zinc-blende GaP, P-site F by HSE06 hybrid DFT => d_min(F–Ga), q = -2 1.84 angstrom, F displacement from the ideal lattice site, charge state -2 1.32 angstrom